Computed values

| Compound | Symmetry | Functional | Density of states within about 0.2 eV of the Fermi level [states/eV per atom] | Largest spin moment on one atom [μB] | Largest orbital moment on one atom, in size [μB] |
|---|---|---|---|---|---|
| Gd$_2$MnCo$_2$ | Immm, No. 71 | PBEsol+SOC | 1.076 | 6.891 | 0.021 |